Calculated properties

PtS₂ monolayer on a polar α-In₂Se₃ monolayer, 2×2/√3×√3 interface, twist θ = 30°, polar sheet strained to commensurability, its P away from PtS₂, contact on its CN = 6 side by rev-vdW-DF2 with spin-orbit coupling (remark: not checked against measurements) -> valence band maximum relative to the vacuum above (at 0.73 of the way from Γ to K in the supercell's folded zone) -6.305 eV, wavefunction weight on layer 1 from the bottom at the valence band edge Ev 22 %, wavefunction weight on layer 2 from the bottom at the valence band edge Ev 78 %, conduction band edge Ec at the supercell Γ point with respect to the vacuum above the slab -5.760 eV, layer-projected weight of the conduction band minimum (CBM) on layer 1 from the bottom 94 %, layer-projected weight of the conduction band minimum (CBM) on layer 2 from the bottom 6 %
8-layer WSe₂ nanosheet with atomic planes ordered AbA BcB CaC AbA BcB CaC AbA BcB from bottom to top, sites labeled bottom to top, uppercase for anions and lowercase for cations by HSE06 on r2SCAN+rVV10 geometries (remark: not checked against measurements) -> valence band maximum at the Γ point with respect to the top-surface vacuum level -5.314 eV, wavefunction weight on layer 1 from the bottom at the valence band edge Ev 0.00 %, wavefunction weight on layer 2 from the bottom at the valence band edge Ev 0.00 %, wavefunction weight on layer 3 from the bottom at the valence band edge Ev 0.00 %, wavefunction weight on layer 4 from the bottom at the valence band edge Ev 2 %, wavefunction weight on layer 5 from the bottom at the valence band edge Ev 11 %
1L CuInP₂S₆ (CuInP₂S₆ structure type), under +4% biaxial strain, relaxed from a polar initial structure, polarization up by r2SCAN+rVV10 (remark: not checked against measurements) -> absolute K-point VBM position (referenced to the vacuum above) -6.156 eV, Γ-valley conduction band edge Ec relative to the vacuum level on the upper side -4.523 eV
5-layer stack of BN in Ab Bc Cb Bc Ca stacking, sites labeled bottom to top, uppercase for anions and lowercase for cations by rev-vdW-DF2 (remark: not checked against measurements) -> E_VBM − E_vac (top side) -5.762 eV, CBM energy referenced to the top-surface vacuum level -1.673 eV
AbA BaB AbA BaB polytype of 4-layer WS₂, sites labeled bottom to top, uppercase for anions and lowercase for cations by rev-vdW-DF2 (remark: not checked against measurements) -> E_VBM − E_vac (top side) -5.396 eV, CBM energy referenced to the top-surface vacuum level -4.293 eV
5-layer MoS₂ with AbA BaB AcA CbC BcB stacking, sites labeled bottom to top, uppercase for anions and lowercase for cations by rev-vdW-DF2 with spin-orbit coupling (remark: not checked against measurements) -> valence band maximum at the Γ point with respect to the top-surface vacuum level -5.575 eV, wavefunction weight on layer 1 from the bottom at the valence band edge Ev 1 %, wavefunction weight on layer 2 from the bottom at the valence band edge Ev 10 %, wavefunction weight on layer 3 from the bottom at the valence band edge Ev 34 %, wavefunction weight on layer 4 from the bottom at the valence band edge Ev 43 %, wavefunction weight on layer 5 from the bottom at the valence band edge Ev 11 %
antiparallel bilayer of Bi2Se3 on InSe in AbbA BaCbA stacking, sites labeled bottom to top, uppercase for anions and lowercase for cations, strained to the same lattice parameter by HSE06 on r2SCAN+rVV10 geometries (remark: not checked against measurements) -> E_VBM − E_vac (top-side vacuum, k at 0.12 of Γ→K) -6.038 eV, wavefunction weight on layer 1 from the bottom at the valence band edge Ev 52 %, wavefunction weight on layer 2 from the bottom at the valence band edge Ev 48 %, Γ-valley conduction band edge Ec relative to the vacuum level on the upper side -4.739 eV, layer-projected weight of the conduction band minimum (CBM) on layer 1 from the bottom 7 %, layer-projected weight of the conduction band minimum (CBM) on layer 2 from the bottom 93 %
3-layer stack of α-In2Se3 (fourfold side down) in AbBcA CbBaC AbBcA stacking, sites labeled bottom to top, uppercase for anions and lowercase for cations by rev-vdW-DF2 (remark: not checked against measurements; rough, as the gap is nearly or fully closed) -> E_VBM − E_vac (top side) -6.480 eV, CBM energy referenced to the top-surface vacuum level -6.562 eV
bilayer of WSSe (Se-W-S from the bottom) on MoSSe (Se-Mo-S from the bottom) in AbA BcB stacking, sites labeled bottom to top, uppercase for anions and lowercase for cations, strained to the same lattice parameter by optB86b-vdW (remark: not checked against measurements) -> E_VBM − E_vac (top side) -5.935 eV, CBM energy referenced to the top-surface vacuum level -5.200 eV
van der Waals stack of two identically oriented H-MoTe₂ monolayers arranged as AbA BcB, P = 8 GPa along the layer normal, ABC notation starting at the bottom, uppercase for anion sites by optB86b-vdW (remark: not checked against measurements) -> E_VBM − E_vac (top side) -4.380 eV, CBM energy referenced to the top-surface vacuum level -4.124 eV
8-layer MoSe₂ nanosheet with atomic planes ordered AbA BcB CaC AbA BcB CaC AbA BcB from bottom to top, sites labeled bottom to top, uppercase for anions and lowercase for cations by optB86b-vdW (remark: not checked against measurements) -> E_VBM − E_vac (top side) -5.267 eV, CBM energy referenced to the top-surface vacuum level -4.533 eV